| Formula | Symmetry | Method | Energy of mixing from MgB2S4 and MgB2Se4 in the I4/m structure [meV/atom] |
|---|---|---|---|
| MgB2Se2S2 | Cm | LDA | 5.251 |